Rh adatom on Mo(211) / r2SCAN+rVV10 (remark: the slab's magnetism may be an artefact) / d_min(adatom–Mo) at the saddle point of the lowest-energy hopping path 2.50 Å / zTS − z_top(clean) for the lowest-barrier hop 1.26 Å / Bader charge at the saddle point of the lowest-barrier hop -0.66 e / adatom local spin magnetic moment, magnitude, by Hirshfeld analysis at the saddle of the minimum-barrier hop 0.02 μ_B